Simulation summary

Compound & Case & Method & Remark & r‡(O–Si) for the reacting atoms [angstrom] & r‡(C–N) for the reacting atoms [angstrom] & r‡(Si–N) for the reacting atoms [angstrom] \\
\hline
NH$_2$/NH-terminated amorphous Si$_3$N$_4$ (4.3 NH$_2$/nm², 4.3 NH/nm²) & reaction Mo(CO)6 → MoC6O6(NH2)* (in which the surface's Si-N bond parts, with what it took from the surface in brackets) at a full inhibitor layer of butanoic acid (bound by nPrCOOH + NH2* → C4H7O2* + NH3; 4.3 per nm²), less one molecule per cell,, simulation cell cross-section 1.16 nm² & r²SCAN+rVV10 & one patch of a glass that a learned potential made; the slab has a lower form & 2.16 & 1.48 & 1.96 \\